We ran DFT-r2SCAN on Mo₂B₃ in Cmcm, no. 63 and found that its unscreened free-electron (Drude) plasma energy is 5.78 eV, its lowest principal unscreened plasma frequency is 4.15 eV, its LSPR quality factor −ε′/ε″ (λ = 633 nm) is 0.53, its solar absorptivity of the opaque material is 31 %, its visible light transmission (VLT) through a 10 nm film is 20 % and its width of the hyperbolic region is 0.00 eV.
We ran DFT-r2SCAN on Pd8In2Sb in C2/m and found that its density of states at the Fermi level with spin-orbit coupling is 0.42 per eV per atom.